Q: What does r2SCAN+rVV10 give for a free-standing (0001) film of 7 cation layers cut from wurtzite (P63mc) ZnO (2×2 cell, with 2 × (OH⁻ added on the positive face and H⁺ added on the negative face), doped with 1 Be for Zn per 36 Å² cell, dopants in the middle layers) (remark: not checked against measurements)?
A: The mean effective coordination number of Be is 3.9, the mean bond length of Be is 1.719 Å, the mean Bader charge of Be is 1.75 e and the mean change in the bond vectors far from the dopants is 0.02 Å.